Computed values

| compound | case | method | remark | net Ir GPC at 100 °C [atoms/nm²] | net Ir GPC at 200 °C [atoms/nm²] | net Ir GPC at 300 °C [atoms/nm²] | net Ir GPC at 400 °C [atoms/nm²] |
|---|---|---|---|---|---|---|---|
| thermal ALD of Ir on Ir(111) from Ir(MeCp)(cod), then HCOOH | doses: 10 Pa for 2 s then 100 Pa for 10 s, with 5 s purges, cod: 1,5-cyclooctadiene | a mean-field microkinetic model on RPBE//rev-vdW-DF2 (worse than guessing on published processes) | this model missed its lab check; the model has no sink for the precursor's carbon, so any that stays limits growth; no growth of Ir; that may be false, as this functional puts deposition too far uphill | 0.00 | 0.00 | 0.00 | 0.00 |